Q: What does r²SCAN+rVV10//rev-vdW-DF2 give for CH3CH(CH3)OH adsorbed on Ru(0001) precovered with 1.9 (EtCp) per nm² (1.59 nm² cell) (remark: the same calculation in rev-vdW-DF2 missed its lab check on clean surfaces)?
A: The E_ads (negative if bound) is -0.92 eV.

Q: What does RPBE//rev-vdW-DF2 give for O2* on Ni/Si-terminated NiSi(111) (remark: the same calculation in rev-vdW-DF2 missed its lab check)?
A: The E_ads (negative if bound) is -2.51 eV and the formation energy (reference species: H2O(g), H2(g)) is 2.21 eV.

Q: What does HSE06-D3//r²SCAN+rVV10 give for SiH2Cl2 adsorbed on a β-Si3N4(0001) surface terminated with 6.0 NH2 nm⁻² and 6.0 NH nm⁻² (0.67 intact molecules per nm²) (remark: not checked against measurements)?
A: The adsorption energy E_ads (negative = exothermic) is -0.66 eV.

Q: What does r²SCAN+rVV10 give for atomic O adsorbed on bare monoclinic ZrO2(001) (coverage 0.93 per nm²) (remark: not checked against measurements; the surface is metastable, as it has a lower form)?
A: The adsorption energy E_ads (negative = exothermic) is -3.00 eV and the adsorption energy using one-half the total energy of free O2 as the zero is -0.17 eV.

Task: estimate the r²SCAN+rVV10 result for adsorbed N atom on the bare (100) surface of TiN (surface concentration 0.86E14 cm-2) (remark: this method missed its lab check; a bond of the surface opens).
Answer: adsorption energy E_ads (negative = exothermic) -3.84 eV and adsorption energy using one-half the total energy of free N2 as the zero 0.95 eV

Q: What does r²SCAN+rVV10 give for NH3 on an otherwise clean Ni(111) surface (1.20 intact molecules per nm²) (remark: this method missed its lab check)?
A: The adsorption energy E_ads (negative = exothermic) is -1.06 eV.

Task: estimate the r²SCAN+rVV10 result for Ti(NMe2)4 adsorbed on hydroxylated anatase TiO2(001), with 4.7 terminal OH per nm² (0.78 intact molecules per nm²) (remark: not checked against measurements; the real surface's reconstruction is left out; at best metastable, as a reacted form is lower in r2SCAN+rVV10).
Answer: adsorption energy E_ads (negative = exothermic) -1.53 eV

Q: What does optB88-vdW//rev-vdW-DF2 give for Al(CH3CH(CH2)CH3)2Cl(ads) on Al3Ta(110) (Al termination) (remark: the same calculation in rev-vdW-DF2 missed its lab check; a pose with a barely broken bond is lower; some starts fell apart, so it may be short-lived)?
A: The E_ads (negative if bound) is -1.78 eV and the ΔEf [Al(s), CH4(g), HCl(g), H2(g) reference] is 1.99 eV.

Q: What does RPBE//rev-vdW-DF2 give for PH3 adsorbed on Ir(111) (remark: the same calculation in rev-vdW-DF2 missed its lab check; some starts fell apart, so it may be short-lived)?
A: The E_ads (negative if bound) is -1.31 eV.

Task: estimate the rev-vdW-DF2//r²SCAN+rVV10 result for SiCl4 on clean α-Al2O3(0001) (0.73 intact molecules per nm²) (remark: not checked against measurements; at best metastable, as a reacted form is lower in r2SCAN+rVV10).
Answer: adsorption energy E_ads (negative = exothermic) -0.61 eV

Task: estimate the RPBE//rev-vdW-DF2 result for CH3CHCHC(CH3)O/CoSi2(111) (Si-terminated) (remark: the same calculation in rev-vdW-DF2 missed its lab check).
Answer: E_ads (negative if bound) -0.24 eV and formation energy w.r.t. CH4(g) + H2O(g) + H2(g) 5.73 eV

Task: estimate the rev-vdW-DF2 result for MoO2Cl2 on an otherwise clean Pt(111) surface (0.94 intact molecules per nm²) (remark: the same calculation in r2SCAN+rVV10 missed its lab check; partly dissociated, with a bond stretched by over 18%).
Answer: adsorption energy E_ads (negative = exothermic) -1.28 eV

Q: What does vdW-DF2 give for octafluorocyclobutane adsorbed on bare RuAl(110) (1.00 intact molecules per nm²) (remark: the same calculation in r2SCAN+rVV10 missed its lab check)?
A: The adsorption energy E_ads (negative = exothermic) is -0.30 eV.

Task: estimate the rev-vdW-DF2//r²SCAN+rVV10 result for Si2Cl6/Si(111):H, with each top-layer Si bonded to a single H (0.87 intact molecules per nm²) (remark: not checked against measurements).
Answer: adsorption energy E_ads (negative = exothermic) -0.34 eV

Q: What does rev-vdW-DF2 give for Ru(EtCp)2 adsorbed on bare NiAl(110) (1.08 intact molecules per nm²) (remark: the same calculation in r2SCAN+rVV10 missed its lab check)?
A: The adsorption energy E_ads (negative = exothermic) is -0.88 eV.

Task: estimate the HSE06-D3//r²SCAN+rVV10 result for F2 on CH3-passivated amorphous SiO2 with 4.1 Si-bound CH3 groups per square nanometre (0.69 intact molecules per nm²) (remark: not checked against measurements; one small patch, and a learned potential made the glass; at best metastable, as a reacted form is lower in r2SCAN+rVV10).
Answer: adsorption energy E_ads (negative = exothermic) -0.10 eV